Calculated properties

zinc-blende SiGe (space group F-43m), (110) surface, 9.9 Å film, hydrogen-capped by DFT-r2SCAN → E_vac − E_VBM 4.70 eV
rhombohedral In₂ScAlO₆ (space group No. 146) by BLYP → hole eff. mass (directional harmonic avg.) 1.767 m_0
Na4Mg2SeS3 (space group Fmm2) by PBEsol+D3(BJ) → electron effective mass m* 0.28 m_0
triclinic lead oxalate (space group No. 2), two-dimensional crystal, 2 layers by DFT-PBE → electron affinity (EA) 2.78 eV
rhombohedral TaNb₂N₃(101̄0) surface (space group No. 155), 7.4 Å film by DFT-PBE → vacuum work function 4.14 eV
tetragonal ordered Hf₀.₅Zr₀.₅O₂ (space group No. 115), neutral V_O (next to 2 Zr), 24-atom cell by HSE06@PBE → calculated max. energy gap near E_F 3.656 eV, calculated energy separation between the highest filled and lowest empty states 2.072 eV
cubic barium chloride(110) surface (space group No. 225), 10.3 Å film by DFT-r2SCAN (remark: doubtful: it includes the strain energy of another functional's geometry) → specific surface energy 0.30 J m⁻²
2H-molybdenum(IV) sulfide, Cl_S, under +3.6% of biaxial strain in the (0001) plane, 1 in 16 by PBE+D3(BJ) → energy of substitution 1.09 eV
tetragonal TiRu₂Cu (space group No. 123) by PW91 (remark: doubtful: it includes the strain energy of another functional's geometry) → formation energy -0.12 eV atom⁻¹
GeCrTe3 (space group R-3), sheet, 2 layers by PBE+D3(BJ) → energy of cleavage 0.45 J m⁻²
orthorhombic Mn₄Co₂CuAuAl₈ (space group No. 69) by DFT-PBEsol → mass density 6.649 g cm⁻³, average nearest-neighbor distance 2.517 Å, lattice parameter a 5.638 Å, b 11.24 Å, lattice parameter c 12.83 Å, average distance from Au to its 12 nearest neighbors 2.677 Å
lead sulphide, two-dimensional crystal by DFT-PBE (remark: doubtful) → E_vac − E_VBM 6.86 eV
trigonal Al₃As₂Sb (space group No. 156), neutral V_Al (next to 3 As and 1 Sb), 54-atom cell, from the pure elements by LAK (remark: doubtful: it includes the strain energy of another functional's geometry) → formation energy 3.50 eV
W3CrMo2N6 (space group R3) by PET-OMat-S (machine-learned potential) → C44 268.7 GPa, highest Gamma-point phonon wavenumber of the calculated cell 606.0 1/cm, Voigt-Reuss-Hill Poisson ratio ν_VRH 0.233, longitudinal sound speed in the polycrystalline material 7.096 km s⁻¹, aggregate shear-wave velocity V_S 4.188 km s⁻¹, elastic Debye temperature θ_D 644.6 K
monoclinic K₆CTe (space group No. 12) by DFT-PBEsol → electronic density of states near the Fermi level (within about 0.4 eV) 0.608 states/eV per atom
rhombohedral ordered Mg₀.₅Zn₀.₅O (space group No. 166), Al_Zn, 1 in 8 by DFT-r2SCAN → lattice parameter a 3.004 Å, average bond length at the dopant site (6 nearest neighbors) 1.967 Å, relative change in mean atomic volume 0.770 %
NaCl-type calcium telluride(110) surface, 15.6 Å film by revPBE (remark: doubtful: it includes the strain energy of another functional's geometry) → specific surface energy 0.51 J m⁻²
4H-elemental silver(0001) surface (space group No. 194), 4.7 Å film by WC (remark: doubtful: it includes the strain energy of another functional's geometry) → specific surface energy 0.98 J m⁻² [lab value: Ag (Fm-3m): mean surface energy 1.14 J/m² (crystal-vapor)]
tetragonal ordered Ga₀.₅Al₀.₅Sb (space group No. 115) by DFT-PBEsol → average volume per atom 28.9 A^3/atom
orthorhombic NiAl₅(100) surface (space group No. 65), 3.9 Å film by DFT-PBE → specific surface energy 1.06 J m⁻²
RuCoNiCu (space group I-4m2) by DFT-r2SCAN → electronic density of states near the Fermi level (within about 0.2 eV) 1.265 states/eV per atom, ⟨v_F⟩ 2.224 10⁵ m/s
cubic Nb₄Si₃C (space group No. 221) by DFT-PBE → electronic density of states near the Fermi level (within about 0.4 eV) 0.591 states/eV per atom
orthorhombic Hg₃In(100) surface (space group No. 59), 5.7 Å film by DFT-PBE → specific surface energy 0.18 J m⁻²
ZnInAlO4 (space group R3m), (11-20) surface, 4.9 Å film by WC (remark: doubtful: it includes the strain energy of another functional's geometry) → specific surface energy 1.46 J m⁻²
trigonal niobium subcarbide (space group No. 164), Ti_Nb, 1 in 18 by DFT-PBE → lattice parameter a 3.130 Å, lattice parameter c 4.981 Å, average bond length at the dopant site (3 nearest neighbors) 2.172 Å, relative change in mean atomic volume -0.407 %
rhombohedral potassium lutetium tetrafluoride(112̄0) surface (space group No. 166), 7.8 Å film by DFT-PBEsol (remark: doubtful) → calculated E_g 5.79 eV
Bi₂Sb₂As₂Se₂Te₇, two-dimensional crystal by DFT-PBE (remark: doubtful) → E_vac − E_VBM 5.02 eV
tetragonal TiNbC₂ (space group No. 123) by DFT-PBE → calculated E_g 0.00 eV
tetragonal YRu₂Si₂ (space group No. 139), neutral V_Si, 25-atom cell by DFT-r2SCAN → electronic density of states near the Fermi level (within about 0.4 eV) 0.619 states/eV per atom
B1 hafnium monocarbide by DFT-PBE → electronic density of states near the Fermi level (within about 0.4 eV) 0.141 states/eV per atom
PbFCl-type SrFI by PBE+D3(BJ) → average volume per atom 26.3 A^3/atom
trigonal Mg₃Au(0001) surface (space group No. 165), 4.3 Å film by DFT-PBE → average nearest-neighbor distance 2.749 Å, z_max − z_min of the slab's atomic positions 2.747 Å, shortest interatomic distance d_min 2.722 Å